Computed values

crystal, case, theory, remark, result
the reaction Ni(CH3CH(CH2)CH3)(tmeda)Cl* + H* → Ni(tmeda)Cl* + CH3CH(CH3)CH3* on Al-terminated NiAl(100), tmeda: tetramethylethylenediamine, harmonic transition-state theory on optB88-vdW//rev-vdW-DF2, "the same calculation in rev-vdW-DF2 missed its lab check on barriers; a lower path, on which other bonds change too, may exist; the barrier may be far too high, as the path may not begin at the reactant's lowest pose; only an estimate, as no saddle converged", "log10 of the site-normalized forward rate constant in s⁻¹ at unit coverages, 200 °C -4.3; log10 of the site-normalized forward rate constant in s⁻¹ at unit coverages, 300 °C -1.2; log10 of the site-normalized forward rate constant in s⁻¹ at unit coverages, 400 °C 1.0; log10(k_rev/s⁻¹) at 300 °C, per site at unit coverages -23.6"
formation of CH3C(O)CHC(CH2)O* and H* from acac* on the Ir(100) slab, acac: acetylacetonate, harmonic transition-state theory on RPBE//rev-vdW-DF2, -, "decadic logarithm of the forward rate coefficient in s⁻¹ at 200 °C 4.0; decadic logarithm of the forward rate coefficient in s⁻¹ at 300 °C 5.4; decadic logarithm of the forward rate coefficient in s⁻¹ at 400 °C 6.4; log10(k_rev/s⁻¹) at 300 °C, per site at unit coverages 4.1"
Ru(CH2CHCHCH2)(CO)3* → Ru(CO)3* + CH2CHCHCH2* on CO/Ru(0001) (CO precoverage = 7.5 nm⁻²), in-plane cell area 1.59 nm², harmonic transition-state theory on optB88-vdW//rev-vdW-DF2, "the same calculation in rev-vdW-DF2 missed its lab check on clean surfaces' barriers; the saddle has no imaginary mode on a rigid slab; may be too fast, as any rise to the separated fragments isn't counted", "decadic logarithm of the forward rate coefficient in s⁻¹ at 200 °C -0.2; decadic logarithm of the forward rate coefficient in s⁻¹ at 300 °C 2.3; decadic logarithm of the forward rate coefficient in s⁻¹ at 400 °C 4.0; log10(sr) at 300 °C, with sr the reactive sticking coefficient without blocking by the layer 0.0"
reaction MoO2(acac)2* → MoO2(CH3C(O)CC(CH3)O)(acac)* + H* on Mo(110) precovered with 1.7 acac per nm², "1.75 nm² cell, acac: acetylacetonate", harmonic transition-state theory on RPBE//rev-vdW-DF2, "the barrier may be too high, as the path starts above the reactants' lowest state; the layer rearranges into a higher form than its reference, and a lower one may exist; the search may have missed a lower arrangement of the layer; may be too fast, as any rise to the separated fragments isn't counted", "decadic logarithm of the forward rate coefficient in s⁻¹ at 200 °C 4.8; decadic logarithm of the forward rate coefficient in s⁻¹ at 300 °C 6.4; decadic logarithm of the forward rate coefficient in s⁻¹ at 400 °C 7.5; log10(sr) at 300 °C, with sr the reactive sticking coefficient without blocking by the layer -5.8"
Rh(CH2CHCHCH2)(ad) + O(ad) → Rh(ad) + CH2CHCH(CH2)O(ad) on Rh(100), -, harmonic transition-state theory on r2SCAN+rVV10//rev-vdW-DF2, the same calculation in rev-vdW-DF2 missed its lab check on barriers; an earlier saddle may be higher, "log10 of the site-normalized forward rate constant in s⁻¹ at unit coverages, 200 °C -7.9; log10 of the site-normalized forward rate constant in s⁻¹ at unit coverages, 300 °C -4.4; log10 of the site-normalized forward rate constant in s⁻¹ at unit coverages, 400 °C -2.0; log10(k_rev/s⁻¹) at 300 °C, per site at unit coverages 3.5"
reaction Ti(N(CH3)2)2Cl2* + Si* → Ti(N(CH3)2)2Cl* + SiCl* on Si-terminated C54-TiSi2(111) precovered with 8.8 Si per nm², in-plane cell area 1.82 nm², harmonic transition-state theory on rev-vdW-DF2, "this method missed its lab check on clean surfaces' barriers; the search may have missed a lower arrangement of the layer; the barrier may be too low, as DFT didn't follow the whole path; may be too fast, as any rise to the separated fragments isn't counted", "log10 of the site-normalized forward rate constant in s⁻¹ at unit coverages, 200 °C 8.5; log10 of the site-normalized forward rate constant in s⁻¹ at unit coverages, 300 °C 8.9; log10 of the site-normalized forward rate constant in s⁻¹ at unit coverages, 400 °C 9.2"
"elementary step NH2* → NH* + H* on the Al/Cu-terminated η2-CuAl(001) surface, with cell axes ordered b < c < a", -, harmonic transition-state theory on rev-vdW-DF2, this method missed its lab check on barriers, "decadic logarithm of the forward rate coefficient in s⁻¹ at 200 °C -0.8; decadic logarithm of the forward rate coefficient in s⁻¹ at 300 °C 1.7; decadic logarithm of the forward rate coefficient in s⁻¹ at 400 °C 3.4; log10(k_rev/s⁻¹) at 300 °C, per site at unit coverages 6.1"
reaction NiCp(NO)* → Ni(NO)* + (Cp)* on Ni/Si-terminated NiSi(111) precovered with 5.2 Cl per nm², in-plane cell area 1.16 nm², harmonic transition-state theory on r2SCAN+rVV10//rev-vdW-DF2, "the same calculation in rev-vdW-DF2 missed its lab check on clean surfaces' barriers; the layer rearranges into a higher form than its reference, and a lower one may exist; the saddle has no imaginary mode on a rigid slab; the surface itself rearranges; the search may have missed a lower arrangement of the layer; a lower path may have been missed; DFT didn't follow the whole path; may be too fast, as any rise to the separated fragments isn't counted", decadic logarithm of the forward rate coefficient in s⁻¹ at 200 °C -10.4; decadic logarithm of the forward rate coefficient in s⁻¹ at 300 °C -6.4; decadic logarithm of the forward rate coefficient in s⁻¹ at 400 °C -3.6
elementary step SiH2I2* → SiH2I* + I* on CoSi(100) (Co/Si termination) precovered with 1.9 ethylcyclopentadienyl (EtCp) per nm², in-plane cell area 1.56 nm², harmonic transition-state theory on RPBE//rev-vdW-DF2, "it may split as it lands; the barrier may be too low, as DFT didn't follow the whole path", decadic logarithm of the forward rate coefficient in s⁻¹ at 200 °C 4.4; decadic logarithm of the forward rate coefficient in s⁻¹ at 300 °C 5.9; decadic logarithm of the forward rate coefficient in s⁻¹ at 400 °C 6.9
SiH3CH3* → SiH2CH3* + H* on Ru/Si-terminated CsCl-type RuSi(110) with 13.4 O/nm² preadsorbed, in-plane cell area 0.97 nm², harmonic transition-state theory on optB88-vdW//rev-vdW-DF2, "the same calculation in rev-vdW-DF2 missed its lab check on clean surfaces' barriers; the surface itself rearranges; the layer rearranges into a lower form than its reference; it may split as it lands; the layer has a lower arrangement that the search missed; counts from the reactant's rearranged layer; the top may be too high, as its layer is in a higher form than the reactant's; may include a further rebuilding of the surface; the barrier may be too low, as DFT didn't follow the whole path", decadic logarithm of the forward rate coefficient in s⁻¹ at 200 °C -4.1; decadic logarithm of the forward rate coefficient in s⁻¹ at 300 °C -1.6; decadic logarithm of the forward rate coefficient in s⁻¹ at 400 °C 0.2
the reaction Al(C2H5)Cl2* → Al(C2H5)Cl* + Cl* on Al/Cu-terminated θ-CuAl2(101), -, harmonic transition-state theory on optB88-vdW//rev-vdW-DF2, the same calculation in rev-vdW-DF2 missed its lab check on barriers, "decadic logarithm of the forward rate coefficient in s⁻¹ at 200 °C 12.3; decadic logarithm of the forward rate coefficient in s⁻¹ at 300 °C 12.4; decadic logarithm of the forward rate coefficient in s⁻¹ at 400 °C 12.5; log10(k_rev/s⁻¹) at 300 °C, per site at unit coverages 12.8; reactive sticking coefficient at 300 °C (log10) 0.0"
"loss of one N(CH3)2 ligand from adsorbed AlH(N(CH3)2)2, giving AlH(N(CH3)2)* and N(CH3)2*, on Al/Ru-terminated RuAl(110)", -, harmonic transition-state theory on RPBE//rev-vdW-DF2, -, "decadic logarithm of the forward rate coefficient in s⁻¹ at 200 °C 10.0; decadic logarithm of the forward rate coefficient in s⁻¹ at 300 °C 10.8; decadic logarithm of the forward rate coefficient in s⁻¹ at 400 °C 11.3; log10(k_rev/s⁻¹) at 300 °C, per site at unit coverages 8.9; reactive sticking coefficient at 300 °C (log10) 0.0"
elementary step Si3H8(ads) + Br(ads) → SiH3SiH2SiH2(ads) + HBr(ads) on tetragonal MoSi2(112) (Si termination) precovered with 6.5 Br nm⁻², in-plane cell area 1.24 nm², harmonic transition-state theory on rev-vdW-DF2, "this method missed its lab check on clean surfaces' barriers; the surface itself rearranges; the layer has a lower arrangement that the search missed; the barrier may be too high, as the path starts above the reactants' lowest state; the layer rearranges into a higher form than its reference, and a lower one may exist", "log10 of the site-normalized forward rate constant in s⁻¹ at unit coverages, 200 °C -11.8; log10 of the site-normalized forward rate constant in s⁻¹ at unit coverages, 300 °C -7.7; log10 of the site-normalized forward rate constant in s⁻¹ at unit coverages, 400 °C -4.8"
TaBr* → Ta* + Br* step on Al-terminated Al3Ta(110) carrying a preadsorbed aluminum density of 6.5 per nm², in-plane cell area 1.4 nm², harmonic transition-state theory on r2SCAN+rVV10//rev-vdW-DF2, "the same calculation in rev-vdW-DF2 missed its lab check on clean surfaces' barriers; the barrier may be too high, as the path starts above the reactants' lowest state; the surface itself rearranges", decadic logarithm of the forward rate coefficient in s⁻¹ at 200 °C -0.1; decadic logarithm of the forward rate coefficient in s⁻¹ at 300 °C 2.0; decadic logarithm of the forward rate coefficient in s⁻¹ at 400 °C 3.5
the reaction cyclo[CCHCH2CH2CHCHCH2CH]* → cyclo[CCH2CH2CHCCHCH2CH]* + H* on Pt(111), -, harmonic transition-state theory on optB88-vdW//rev-vdW-DF2, the same calculation in rev-vdW-DF2 missed its lab check on barriers, "decadic logarithm of the forward rate coefficient in s⁻¹ at 200 °C 7.6; decadic logarithm of the forward rate coefficient in s⁻¹ at 300 °C 8.5; decadic logarithm of the forward rate coefficient in s⁻¹ at 400 °C 9.1; log10(k_rev/s⁻¹) at 300 °C, per site at unit coverages 5.9"
formation of ScBr2* and Br* from ScBr3* on the Al/Sc-terminated Al3Sc(111) slab with H preadsorbed at an areal density of 10.3 nm⁻², in-plane cell area 1.16 nm², harmonic transition-state theory on optB88-vdW//rev-vdW-DF2, "the same calculation in rev-vdW-DF2 missed its lab check on clean surfaces' barriers; the barrier may be too high, as the path starts above the reactants' lowest state; no saddle was found on the path; may be too fast, as any rise to the separated fragments isn't counted", "decadic logarithm of the forward rate coefficient in s⁻¹ at 200 °C 2.0; decadic logarithm of the forward rate coefficient in s⁻¹ at 300 °C 4.1; decadic logarithm of the forward rate coefficient in s⁻¹ at 400 °C 5.5; log10(sr) at 300 °C, with sr the reactive sticking coefficient without blocking by the layer 0.0"
the reaction ScI3* + SiCl3* → ScI2* + SiCl3I* on Sc/Si-terminated ScSi(010) (axes c < a < b), -, harmonic transition-state theory on RPBE//rev-vdW-DF2, "close to its periodic image, so may depend on the cell's size; only an estimate, as no saddle converged; a reactant or product has no intact minimum; further bonds break past the saddle", "log10 of the site-normalized forward rate constant in s⁻¹ at unit coverages, 200 °C 0.7; log10 of the site-normalized forward rate constant in s⁻¹ at unit coverages, 300 °C 2.8; log10 of the site-normalized forward rate constant in s⁻¹ at unit coverages, 400 °C 4.2"
reaction CoO(EtCp)* → Co(EtCp)* + O* on Co(0001), -, harmonic transition-state theory on optB88-vdW//rev-vdW-DF2, the same calculation in rev-vdW-DF2 missed its lab check on barriers, "decadic logarithm of the forward rate coefficient in s⁻¹ at 200 °C 8.3; decadic logarithm of the forward rate coefficient in s⁻¹ at 300 °C 9.1; decadic logarithm of the forward rate coefficient in s⁻¹ at 400 °C 9.7; log10(k_rev/s⁻¹) at 300 °C, per site at unit coverages 9.0"
reaction Ni(CO)* → Ni* + CO* on Si-terminated NiSi2(111) precovered with 10.4 Si per nm², in-plane cell area 1.15 nm², harmonic transition-state theory on optB88-vdW//rev-vdW-DF2, the same calculation in rev-vdW-DF2 missed its lab check on clean surfaces' barriers; the surface itself rearranges, "decadic logarithm of the forward rate coefficient in s⁻¹ at 200 °C -1.7; decadic logarithm of the forward rate coefficient in s⁻¹ at 300 °C 0.7; decadic logarithm of the forward rate coefficient in s⁻¹ at 400 °C 2.5; log10(k_rev/s⁻¹) at 300 °C, per site at unit coverages 10.7"
reaction ZrCp2Cl2* + AlCl2* → ZrCp2Cl* + AlCl3* on Al-terminated D023-ZrAl3(110), -, harmonic transition-state theory on optB88-vdW//rev-vdW-DF2, the same calculation in rev-vdW-DF2 missed its lab check on barriers; a lower minimum lies just before the saddle, "log10 of the site-normalized forward rate constant in s⁻¹ at unit coverages, 200 °C 13.0; log10 of the site-normalized forward rate constant in s⁻¹ at unit coverages, 300 °C 13.1; log10 of the site-normalized forward rate constant in s⁻¹ at unit coverages, 400 °C 13.1"
"TaF5* → TaF4* + F* on I-precovered, Si-terminated TaSi2(10-12) (6.5 I/nm²)", in-plane cell area 1.53 nm², harmonic transition-state theory on RPBE//rev-vdW-DF2, "the surface itself rearranges; an adsorbed state may be short-lived; the search may have missed a lower arrangement of the layer; may be too fast, as any rise to the separated fragments isn't counted; the reactant is unbound in this method, so this means little", decadic logarithm of the forward rate coefficient in s⁻¹ at 200 °C -8.8; decadic logarithm of the forward rate coefficient in s⁻¹ at 300 °C -5.2; decadic logarithm of the forward rate coefficient in s⁻¹ at 400 °C -2.7
"loss of one F atom from adsorbed SiHF to the Si/Ti-terminated Ti5Si3(0001) surface, leaving SiH* and F*", -, harmonic transition-state theory on optB88-vdW//rev-vdW-DF2, "the same calculation in rev-vdW-DF2 missed its lab check on barriers; the program warned about an electronic state; the barrier may be too low, as DFT didn't follow the whole path", "decadic logarithm of the forward rate coefficient in s⁻¹ at 200 °C 11.3; decadic logarithm of the forward rate coefficient in s⁻¹ at 300 °C 11.6; decadic logarithm of the forward rate coefficient in s⁻¹ at 400 °C 11.8; log10(k_rev/s⁻¹) at 300 °C, per site at unit coverages 3.3"
"loss of CH3 from adsorbed Ti(CH3)Cl, giving TiCl* and CH3*, on Al-terminated Al3Ti(110) already carrying 5.7 Al(CH3) per nm²", in-plane cell area 1.4 nm², harmonic transition-state theory on RPBE//rev-vdW-DF2, the layer has a lower arrangement that the search missed; the saddle has no imaginary mode on a rigid slab; the search may have missed a lower arrangement of the layer, decadic logarithm of the forward rate coefficient in s⁻¹ at 200 °C 5.4; decadic logarithm of the forward rate coefficient in s⁻¹ at 300 °C 6.7; decadic logarithm of the forward rate coefficient in s⁻¹ at 400 °C 7.6
F transfer from adsorbed Al(N(CH3)2)2F to the Al-terminated Ni2Al3(10-11) surface to leave adsorbed Al(N(CH3)2)2, -, harmonic transition-state theory on rev-vdW-DF2, this method missed its lab check on barriers, "decadic logarithm of the forward rate coefficient in s⁻¹ at 200 °C 0.1; decadic logarithm of the forward rate coefficient in s⁻¹ at 300 °C 2.3; decadic logarithm of the forward rate coefficient in s⁻¹ at 400 °C 3.9; log10(k_rev/s⁻¹) at 300 °C, per site at unit coverages 6.3; reactive sticking coefficient at 300 °C (log10) 0.0"